DFT results

LAK on r2SCAN geometries run on non-crystalline InGaZnO4, Zn atom (bonded to 5 O; 3.70 Å from the defect) at interstitial H (charge +1; as a hydroxyl; nearest metals Zn at 2.2 Å, In at 2.5 Å, In at 2.6 Å, Ga at 2.6 Å and In at 2.7 Å) (remark: such values missed their lab check; a learned potential made the glass) finished: ⁶⁷Zn NQCC (C_Q) = -15.8 MHz